Calculations on Al(CH3CH(CH2)CH3)(CH2CHCH2) adsorbed on Al/Ni-terminated NiAl(110) with rev-vdW-DF2 yield a shortest Al-Ni distance (adsorbate Al, surface Ni) of 2.46 Å, a shortest Al_ads–Al_surf distance of 2.90 Å, a shortest C-Al distance (adsorbate C, surface Al) of 2.33 Å, a longest Al-C bond length in the adsorbate of 2.10 Å and a longest C-C bond length in the adsorbate of 1.54 Å.